DFT results

| crystal | space group | case | theory | remark | result |
|---|---|---|---|---|---|
| Sc4RhZnGa2 | R-3m, #166 | - | vdW-DF2 | - | DOS within ~0.4 eV of EF 0.613 states/eV per atom |
| TiNbCo8Cu2 | Cm | Zn substituting for Cu (next to 12 Co, 3 Cu and 1 Nb), 1 in 6 | r²SCAN | doubtful | substitutional energy -0.49 eV |
| Ba4Ag2O | P21/m | - | r2SCAN+rVV10 | - | DOS within ~0.4 eV of EF 0.696 states/eV per atom |
| Pt2AuZn | P4/mmm | - | SG4 | - | DOS within ~0.4 eV of EF 0.443 states/eV per atom |
| CaFe4Sb12 | Im-3 | Ge substituting for Sb, 1 in 24 | r²SCAN | doubtful | DOS within ~0.4 eV of EF 0.453 states/eV per atom |
| Y3Sc5N8 | Cm | neutral N interstitial, 32-atom cell | r²SCAN | - | largest host-atom relaxation distance 0.596 Å |
| RbHgBr3(001) slab | C2/m, #12 | t_film = 10.2 Å | HSE12s | - | electron affinity 3.49 eV |
| Co2NiTe6 | P-31m | sheet, 1 layer | HSE | doubtful: it includes the strain energy of another functional's geometry | formation enthalpy -0.17 eV per atom |
| Hf3Zr4N7 | R3, #146 | point defect Cl_N (site 2 of 3), on 1 of 14 sublattice sites | HSE | - | DOS within ~0.4 eV of EF 0.289 states/eV per atom |
| Ta3W2Mo | Pm, #6 | neutral point defect Vac_Ta (next to 5 Ta and 3 W), 36 atoms/cell | r²SCAN | - | average outward movement of the atoms coordinating the defect site -0.083 Å; largest host-atom relaxation distance 0.141 Å |
| Ca4Cu | P-1 | neutral B interstitial, 30-atom cell | vdW-DF-cx | - | DOS within ~0.4 eV of EF 0.952 states/eV per atom |
| CuGeSiP3 | Cm, #8 | - | LDA | - | DOS within ~0.2 eV of EF 0.081 states/eV per atom |
| LaC8(10-10) slab | P6/mmm, #191 | t_film = 8.6 Å | HSE | - | DOS within ~0.2 eV of EF 0.242 states/eV per atom |
| Ni3In4(110) slab | C2/m, #12 | t_film = 11.6 Å | HSE | - | work function φ 4.05 eV |
| NbWMo4(100) slab | Cmm2, #35 | t_film = 4.7 Å | r2SCAN+SOC | doubtful: it includes the strain energy of another functional's geometry | surface energy σ 3.49 J m⁻² |
| Sc4Co3Zn | P4/mmm, #123 | point defect Ag_Zn, on 1 of 4 sublattice sites | PET-OMat-S (machine-learned potential) | - | substitutional energy 0.07 eV |